PW91 predicts that Na4HF3 in Pm-3m has a Debye temperature from elastic constants of 474.0 K.
SevenNet-0 (machine-learned potential) gives Ga₂Al₃NP₄ in Cm a Debye temperature from elastic constants of 416.9 K.